DFT results

When ordered K0.5Na0.5H [P4/mmm] is calculated with r2SCAN+D3(BJ), the elastic Debye temperature is 403.3 K.

We ran MACE-MPA-0 (machine-learned potential) on V8Pd [I4/mmm] and found that its energy of formation is -0.07 eV/atom.

When the (110) face of Sc5Ag4In [P4/mmm] (4.8 Å thick film) is calculated with r2SCAN, the mean distance to the nearest neighbour is 2.790 Å, the distance between the film's outermost nuclei is 3.295 Å and the shortest distance between two atoms is 2.760 Å.

We ran r2SCAN+D3(BJ)-ATM on the (110) surface of AgBSe2 [I-42d] (10.0 Å film) and found that its surface energy is 0.32 J/m2.

When substitutional Te on the Cd site (TeCd) in chalcopyrite cadmium germanium arsenide [I-42d] (on 1 of 8 sublattice sites) is calculated with HSE06, the calculated widest gap near the Fermi level is 0.251 eV and the calculated gap between filled and empty levels is 0.251 eV. When undoped CdGeAs2 (chalcopyrite, I-42d) is measured, the band gap is 0.53 eV (298 K).

We ran SevenNet-0 (machine-learned potential) on a neutral vacancy on the Si sublattice (VSi) (site 3 of 3) in Ca2Ni3ZnSi4 [P-4m2] (30 atoms per supercell, pure elements as reference) and found that its defect formation energy is 1.22 eV.

We ran r2SCAN on K2Sr2STe2 [Immm] and found that its mean electron mass is 0.28 m_e.

We ran AM05 on substitutional Nb on the Cu site (NbCu) in stannite-type copper zinc tin sulfide (on 1 of 10 sublattice sites) (remark: doubtful) and found that its net spin moment of the cell is 0.450 μB and its largest spin moment on one atom is 0.373 μB.

We ran r2SCAN+D3(BJ) on WMoS2Se2 [C2/m] and found that its volume is 19.4 Å³/atom.

When substitutional Sc on the Nb site (ScNb) (next to 3 In, 12 Mn and 1 Nb) in Nb3Mn7FeIn [P3m1] (on 1 of 9 sublattice sites) is calculated with PBEsol, the substitution energy is -0.06 eV.

We ran SOGGA on the neutral Pb self-interstitial (Pb_i) in Zr5Pb3Se [P63/mcm] (36 atoms per supercell) and found that its density of states within about 0.4 eV of the Fermi level is 0.525 states/eV per atom.

When the (101) face of Rb2TeCl2Br4 [I4/m] (12.2 Å thick film) is calculated with PET-OMAD-S (machine-learned potential) (remark: doubtful: the cells may differ in a second way, such as a distortion that only some of them made, so their differences needn't come from the stated change), the surface energy is 0.04 J/m2.

We ran MACE-MPA-0 (machine-learned potential) on LaY3Sb3Bi [Immm] and found that its transverse speed of sound in a polycrystal is 2.261 km/s and its elastic Debye temperature is 235.9 K.

When Pb4SnSe2STe2 [Amm2] is calculated with r2SCAN, the mean electron mass is 0.43 m_e.

When the (11-20) face of BaNiGe2 [R-3m] (8.1 Å thick film) is calculated with LDA (remark: doubtful: it includes the strain energy of another functional's geometry), the surface energy is 0.92 J/m2.

We ran PBEsol on the (100) face of BaIrPtGa2 [P4/nmm] (8.7 Å thick film) and found that its work function is 3.56 eV.

When the (010) face of Cr2Ag2SbS6 [C2/m] (5.4 Å thick film) is calculated with PBEsol, the surface energy is 0.64 J/m2.

When a neutral vacancy on the C sublattice (VC) (next to 6 Ti) in ZrTi3C2S2 [P3m1] (32 atoms per supercell, pure elements as reference) is calculated with SCAN+rVV10 (remark: doubtful: it includes the strain energy of another functional's geometry), the defect formation energy is 3.16 eV.

When a neutral Pt vacancy in Pt6Ga8Si [R-3] (30-atom cell) is calculated with HSE06, the density of states within about 0.4 eV of the Fermi level is 0.218 states/eV per atom.

When LiAg3ZrSe4 [P-43m] is calculated with PBEsol, the volume is 25.2 Å³/atom.

When W6Se3S [Amm2] is calculated with rVV10, the calculated band gap is 0.00 eV.

When a neutral vacancy on the Al sublattice (VAl) in InAlBSb3 [Imm2] (30 atoms per supercell, pure elements as reference) is calculated with HSE06 (remark: doubtful: it includes the strain energy of another functional's geometry), the defect formation energy is 2.15 eV.

We ran PBEsol on the (100) surface of IrCo4 [I4/m] (8.4 Å film) and found that its surface energy is 3.04 J/m2.

When a neutral vacancy on the Zr sublattice (VZr) (site 2 of 2) in HfZr6In [P-6m2] (24 atoms per supercell) is calculated with SOGGA, the density of states within about 0.4 eV of the Fermi level is 1.142 states/eV per atom.